Computed values

Nb2NiAl3 in P63/mmc, +1.2% biaxial strain in the (10-10) plane by AM05 => density of states within about 0.4 eV of the Fermi level 0.525 states/eV per atom
ScZn4As2 in P42/mnm by hybrid DFT (HSE06) => density of states within about 0.4 eV of the Fermi level 0.380 states/eV per atom
InSb4Se7 in P-3m1, in the unit cell of InSb4Te7 by MS2 => density of states within about 0.4 eV of the Fermi level 0.272 states/eV per atom
Mn3NbIn8 in P3m1, at 10 GPa by SOGGA => density of states within about 0.4 eV of the Fermi level 0.473 states/eV per atom, spin polarisation near the Fermi level -13.57 %, largest spin moment on one atom 3.721 μB
C8H24Cl2AuN4O8 in P-1 by r²SCAN+D3(BJ) => density of states within about 0.4 eV of the Fermi level 0.060 states/eV per atom
intermetallic HfZr2Co9 in R-3m, (0001)-plane biaxial strain: +2%, cell clamped out of plane by DFT (r2SCAN) => density of states within about 0.4 eV of the Fermi level 1.478 states/eV per atom, energy relative to the unstrained cell 16.27 meV/atom, mean in-plane stress, positive in tension 9.602 GPa
Ga3Al4N3As4 in Imm2, +4.5% shear strain between [010] and [001] by DFT (PBEsol) => density of states within about 0.4 eV of the Fermi level 0.133 states/eV per atom, energy relative to the unstrained cell 6.295 meV/atom, shear stress 2.669 GPa
C6H8Bi8S8 in C2/m, at 3 GPa by rVV10 (remark: doubtful: the cells may differ in a second way, such as a distortion that only some of them made, so their differences needn't come from the stated change) => density of states within about 0.4 eV of the Fermi level 0.245 states/eV per atom